| Formula | Space group | System | Theory | Remark | Result |
|---|---|---|---|---|---|
| BaY2N2 | I4/mmm | - | GGA-PBEsol | - | mean atomic volume 21.8 Å³ per atom |
| trigonal Hg2Cd2STe3 | P3m1, trigonal | - | Stillinger-Weber (force field) | - | mean atomic volume 31.4 Å³ per atom |
| La6Sn3O2 | I4/mmm | +1.6% biaxial strain in the (001) plane | GGA-PBEsol | - | electronic density of states near the Fermi level (within about 0.4 eV) 0.585 states/eV per atom; energy relative to the unstrained structure 5.367 meV per atom; mean biaxial stress (tension positive) 1.861 GPa |
| ZnTiCl6 | R-3 | - | rSCAN | doubtful: it includes the strain energy of another functional's geometry | formation enthalpy -1.56 eV/atom |
| monoclinic K-Cd-Zn-Sn compound K4CdZnSn2 | C2/m, monoclinic | C2/m site ordering, fraction of unlike pairs = 100% | r²SCAN | - | computed energy band gap 0.29 eV |
| bcc Cu | - | - | rSCAN | - | electronic density of states near the Fermi level (within about 0.2 eV) 0.289 states/eV per atom; mean carrier speed at the Fermi energy 11.62 10⁵ m/s |
| cubic barium calcium yttrium oxide BaCaY4O8 | F-43m, cubic | - | HSE | - | Poisson's ratio (Hill) 0.337; vL (polycrystal) 6.035 km s⁻¹; polycrystalline transverse sound velocity 2.994 km s⁻¹; Debye temperature from elastic constants 391.9 K |
| hexagonal Sr-Pt-Pb compound SrPtPb | P-6m2, hexagonal | - | r²SCAN | - | formation enthalpy -0.72 eV/atom |